DFT results

- clean (0001) facet of Ru, reaction RuO4 → RuO3* + O* at a full inhibitor layer of 3-hexyne (bound by hexyne → C6H9* + ½ H2; 3.2 per nm²), 1.57 nm² slab cell, gas phase at 10 Pa: transition-state theory on optB88-vdW//r2SCAN+rVV10 (remark: not checked against measurements; from a constrained structure, not a true saddle; its electronic state is in doubt; the adsorbed precursor is ionized, so this holds only at about one per cell; the top may be a constrained point on the way into the layer; with estimated vibrations) Arrhenius activation energy of the reaction from the adsorbed state (250 °C) 0.20 eV